* initially bare HfN(100), after adsorbing 14.7 F per nm², 0.81 nm² cell: r2SCAN+rVV10 (remark: a rebuilt layer, which a real surface needn't reach; from a provisional projection; r2SCAN+rVV10's magnetism here may be an artefact) average ICOHP of the intact Hf–N back bonds before surface modification (lifted surface Hf bonded to 6 added F) -3.99 eV, mean post-modification ICOHP of the unbroken back bonds to nitrogen for a lifted surface hafnium atom bonded to 6 of the added fluorine atoms -2.15 eV
* initially bare GaN(10-10), after replacing 6.1 N per nm² by 3 F each, 0.99 nm² cell: r2SCAN+rVV10 (remark: a rebuilt layer, which a real surface needn't reach; from a provisional projection) baseline mean ICOHP per surviving Ga–N back bond, prior to modification, surface Ga that goes on to bond 1 added F -6.01 eV, back-bond strength as mean ICOHP after modification, intact Ga–N bonds of surface Ga bonded to 1 added F -6.08 eV